Calculated properties

r2SCAN+rVV10 gives LaGa$_{2}$(10$\bar{1}$1) on a hexagonal CuAlO$_{2}$(10$\bar{1}$0) substrate (remark: this method failed a lab check: work of separation) an interfacial work of separation of 1.18 J m⁻².
r2SCAN+rVV10 predicts that Ir(111) on SnO2(101) (rutile structure) (remark: this method failed a lab check: a work of adhesion's change between two substrates) has an interfacial work of separation of 2.09 J m⁻², a W$_{ad}$ (capped at 2γ_metal) of 2.09 J m⁻² and a Young contact angle θ$_{Y}$ of 106 °.
r2SCAN+rVV10 predicts that PtGe(011) on a Mg(0001) substrate has an interfacial work of separation of 1.73 J m⁻², a minimum distance across the interface d$_{min}$ of 2.58 Å and a contact potential difference Φ(PtGe) − Φ(Mg) of 1.00 eV.
r2SCAN+rVV10 predicts that Fm-3m TiN(100) on Cmcm VB(010), fit 2 has an interfacial work of separation of 2.82 J m⁻², a minimum distance across the interface d$_{min}$ of 2.03 Å and a contact potential difference Φ(TiN) − Φ(VB) of -1.11 eV.
r2SCAN+rVV10 predicts that Ag(110) on an Ag$_{2}$BaSnS$_{4}$(001) substrate, lattice match 2 (remark: this method failed a lab check: work of separation) has an interfacial work of separation of 0.872 J m⁻².
r2SCAN+rVV10 gives LaMg(110) on a rhombohedral GeTe(11$\bar{2}$0) substrate (remark: this method failed a lab check: work of separation) an interfacial work of separation of 2.70 J m⁻².
r2SCAN+rVV10 predicts that Ba(110)/C-terminated antiperovskite-type Ti$_{3}$AlC(111) has an interfacial work of separation of 2.02 J m⁻², a W$_{ad}$ (capped at 2γ_metal) of 0.798 J m⁻², a Young contact angle θ$_{Y}$ of 0 ° and an interfacial separation of 1.85 Å.
r2SCAN+rVV10 predicts that NaAlF$_{4}$(010) on a cubic C(100) substrate, lattice match 2 has an interfacial work of separation of 0.320 J m⁻², a minimum distance across the interface d$_{min}$ of 2.80 Å and an interface dipole (ID) of -0.396 eV.
r2SCAN+rVV10 predicts that AgCd$_{2}$GaS$_{4}$(100) on a RuSi(100) substrate has an interfacial work of separation of 1.63 J m⁻², a minimum distance across the interface d$_{min}$ of 2.33 Å and an interface dipole (ID) of 0.481 eV.
r2SCAN+rVV10 predicts that MoP(10$\bar{1}$1) on a tetragonal PbTiO$_{3}$(100) substrate (remark: this method failed a lab check: work of separation) has an interfacial work of separation of 1.80 J m⁻².
r2SCAN+rVV10 gives BaMg$_{2}$As$_{2}$(10$\bar{1}$1) on a Se(10$\bar{1}$0) substrate, lattice match 2 an interfacial work of separation of 0.463 J m⁻², a minimum distance across the interface d$_{min}$ of 2.41 Å and an interface dipole (ID) of -0.986 eV.
r2SCAN+rVV10 gives I4/mmm TiAl3(112) on R3c LiNbO3(11-20) (remark: this method failed a lab check: work of separation) an interfacial work of separation of 1.68 J m⁻².